{"formula": "V2PtN", "sg": "No. 194", "xc": "r2SCAN", "remark": "The state that began with all its spins parallel has lost its moments, and lies 1.5 meV per spin above this order in r2SCAN, which is far less than parallel spins do in the model. So its spins don't follow the model, and none of these values can be relied on", "T_ord (mean field) [K]": 157, "Weiss temperature θW [K]": -437, "maximum magnon propagation speed [km/s]": 44}
{"formula": "VPt3", "sg": "Pmmn", "xc": "r2SCAN+SOC", "orbital moment of V with magnetisation in the [1 0 0.13] direction [μB]": 0.074, "orbital moment of V with magnetisation in the [−0.15 0 1] direction [μB]": 0.078}
{"formula": "amorphous Se0.62Te0.28As0.1", "xc": "r2SCAN with HSE06's shift", "calculated E_Tauc [eV]": 1.150, "RI at 1550 nm": 3.058}
{"formula": "Ca2Cu", "sg": "No. 12", "xc": "r2SCAN", "bulk resistivity times mean free path along the axis where the product is largest [×10⁻¹⁶ Ω m²]": 29.2}
{"formula": "CaCuRhF6", "sg": "No. 102", "xc": "r2SCAN", "polaron effective mass m*p (electron) [m_e]": 4.0}
{"formula": "La2CuCoO6", "sg": "P21/c", "xc": "r2SCAN+U", "mean Bader atomic volume of lanthanum [Å3]": 17.2, "mean Bader atomic volume of copper [Å3]": 7.4, "mean Bader atomic volume of cobalt [Å3]": 7.0, "mean Bader atomic volume of oxygen [Å3]": 11.4}
{"formula": "Sb2Se2S", "sg": "No. 166", "case": "p-type carriers", "xc": "HSE06+SOC", "900 K Seebeck coefficient when doped to 1e+21 carriers per cubic centimeter [μV/K]": 115}
{"formula": "amorphous Ti0.7Ta0.3O2.15 on 4H-SiC", "xc": "r2SCAN with hybrid band edges", "remark": "a learned potential made the glass; this method failed a lab check: barrier for electrons", "ΔEc (Ti0.7Ta0.3O2.15 relative to 4H-SiC) [eV]": -0.173}